Zr3MoRh2 [P-3m1] by r²SCAN => average volume per atom 17.8 Å^3/atom